Within HSE06-D3(BJ), the band of the Si-O stretch of OH bonded to Si (mixed with the bend of OH bonded to Si; motion of the slab's own bonds; the higher in wavenumber of 2 such; 4 modes per cell) on α-cristobalite SiO<sub>2</sub>(101) surface with 4.9 single silanol groups per nm² (slab model with a cell area of 1.6 nm²) is found to have an avg. bond length (stretching bonds) of 1.626 Å.